Simulation summary

Crystal  Symmetry  Case  Functional  Remark  Result
As$_{2}$CuLu  #129  relaxed using the r2SCAN functional  r²SCAN+SOC  -  product of bulk resistivity and electron mean free path for current along a, with constant mean free path 13.6 ×10⁻¹⁶ Ω m²; (ρ₀λ)_c, constant mean free path 240 ×10⁻¹⁶ Ω m²; resistivity times electron mean free path (same λ for all states, from the directional mean of the conductivity) 19.9 ×10⁻¹⁶ Ω m²
OsAl  Pm-3m  r2SCAN structure  DFT-HSE06  -  ρ₀λ figure of merit in the constant-mean-free-path approximation 5.63 ×10⁻¹⁶ Ω m²
SrPd2Si2  I4/mmm  r2SCAN structure  DFT-r2SCAN  -  product of bulk resistivity and electron mean free path for current along a, with constant mean free path 10.7 ×10⁻¹⁶ Ω m²; (ρ₀λ)_c, constant mean free path 11.9 ×10⁻¹⁶ Ω m²; resistivity times electron mean free path (same λ for all states, from the directional mean of the conductivity) 11.0 ×10⁻¹⁶ Ω m²
BaMg$_{4}$Si$_{3}$  #123  relaxed using the r2SCAN functional  r²SCAN+SOC  -  product of bulk resistivity and electron mean free path for current along a, with constant mean free path 100 ×10⁻¹⁶ Ω m²; (ρ₀λ)_c, constant mean free path 167 ×10⁻¹⁶ Ω m²; resistivity times electron mean free path (same λ for all states, from the directional mean of the conductivity) 116 ×10⁻¹⁶ Ω m²
NaCu4S4  P-3m1  r2SCAN structure  DFT-PBEsol  -  product of bulk resistivity and electron mean free path for current along a, with constant mean free path 18.8 ×10⁻¹⁶ Ω m²; (ρ₀λ)_c, constant mean free path 3430 ×10⁻¹⁶ Ω m²; resistivity times electron mean free path (same λ for all states, from the directional mean of the conductivity) 28.0 ×10⁻¹⁶ Ω m²
bcc Ca  -  -  TASK  not checked against measurements; the lattice has imaginary phonons at 295 K in one or more functionals  ρ₀λ figure of merit in the constant-mean-free-path approximation 11.8 ×10⁻¹⁶ Ω m²
CuMg$_{2}$  #70  lattice parameters ordered a < b < c  DFT-PBEsol  not checked against measurements  product of bulk resistivity and electron mean free path for current along a, with constant mean free path 11.5 ×10⁻¹⁶ Ω m²; ρ₀λ product along b (constant mean free path approximation) 12.9 ×10⁻¹⁶ Ω m²; (ρ₀λ)_c, constant mean free path 15.9 ×10⁻¹⁶ Ω m²; product of bulk resistivity and electron mean free path, averaged over current directions, with constant mean free path 13.2 ×10⁻¹⁶ Ω m²
NbRh  #10  -  DFT-PBEsol  not checked against measurements; the lattice has imaginary phonons at 295 K in one or more functionals  ρλ product (constant mean free path), xx, along a 6.32 ×10⁻¹⁶ Ω m²; resistivity–mean free path product ρλ, yy component along b, constant-λ approximation 6.46 ×10⁻¹⁶ Ω m²; (ρλ)_zz, constant mean free path 11.4 ×10⁻¹⁶ Ω m²; ρλ product (constant mean free path), xz -0.0203 ×10⁻¹⁶ Ω m²; product of bulk resistivity and electron mean free path, averaged over current directions, with constant mean free path 7.49 ×10⁻¹⁶ Ω m²
hcp Pb  -  -  DFT-r2SCAN  not checked against measurements; the phonons aren't converged; the lattice has imaginary phonons at 295 K in one or more functionals  product of bulk resistivity and electron mean free path for current along a, with constant mean free path 9.02 ×10⁻¹⁶ Ω m²; (ρ₀λ)_c, constant mean free path 7.82 ×10⁻¹⁶ Ω m²; product of bulk resistivity and electron mean free path, averaged over current directions, with constant mean free path 8.58 ×10⁻¹⁶ Ω m²
InPt$_{2}$Zr  #225  relaxed using the r2SCAN functional  r²SCAN+SOC  the lattice has imaginary phonons at 295 K in one or more functionals  ρ₀λ figure of merit in the constant-mean-free-path approximation 10.3 ×10⁻¹⁶ Ω m²
Al$_{3}$LaPd$_{2}$  #191  relaxed using the r2SCAN functional  DFT-HSE06  -  product of bulk resistivity and electron mean free path for current along a, with constant mean free path 10.8 ×10⁻¹⁶ Ω m²; (ρ₀λ)_c, constant mean free path 15.5 ×10⁻¹⁶ Ω m²; resistivity times electron mean free path (same λ for all states, from the directional mean of the conductivity) 12.0 ×10⁻¹⁶ Ω m²
Cu2HfIn  Fm-3m  r2SCAN structure  LAK  -  ρ₀λ figure of merit in the constant-mean-free-path approximation 12.6 ×10⁻¹⁶ Ω m²